Calculated properties

BeCdSn$_{2}$P$_{4}$ [I-4]
functional: HSE06 hybrid DFT
N$_{v}$*K* for holes (HSE06): 1.2
m$_{h}$* in the lightest direction (HSE06): 0.39 m_0
largest eigenvalue of the HSE06 hole effective mass tensor: 0.48 m_0
minimum vertical separation between the two highest valence bands near the VBM (HSE06): 0.06 eV
assured N$_{v}$*K* for holes (HSE06): 1.2
assured DOS mass m$_{d}$* for holes from HSE06: 0.47 m_0

Fddd BaAu$_{2}$P$_{4}$ (001)/Fd-3m silicon (111), fit 2
functional: r2SCAN+rVV10
minimum interfacial distance: 2.27 Å

P-3m1 Ta2C(01-11) on Pm-3m CoGa(110)
functional: r2SCAN+rVV10
work of separation W$_{sep}$: 3.34 J m⁻²
minimum interfacial distance: 2.00 Å
Φ(film) − Φ(substrate): -0.518 eV

Fm-3m cesium tellurium chloride (100)/I4/mmm Ca$_{4}$Sb$_{2}$O (001)
functional: r2SCAN+rVV10 with HSE06 band edges
valence band offset (film relative to the substrate): -2.64 eV
conduction band offset (film relative to the substrate): -0.815 eV